Crystal; Symmetry; System; Theory; Volume [A^3/atom]
ordered Ga₀.₅Al₀.₅P₀.₂₅Sb₀.₅As₀.₂₅; No. 5; -; r²SCAN; 25.1
K2NiF4-type Rb₂ZnF₄; -; -; GGA-PBEsol; 16.6
Sc₄S (scandium sulfide); No. 166; external pressure of 1 GPa; MS1; 22.8
ordered NbOI₀.₅Br₁.₅; No. 1; ε_[010] = +2%, uniaxial; r2SCAN+D3(BJ); 24.2
intermetallic Y₃LuCo₄; No. 8; external pressure of 2.5 GPa; r2SCAN+SOC; 19.1
ordered YSb₀.₂P₀.₈; No. 71; -; HSE; 24.1
Sn₂PtS₃Se₃; No. 8; external pressure of 3 GPa; r2SCAN+rVV10; 21.4
intermetallic CoCuAl₂; No. 225; -; r²SCAN; 12.1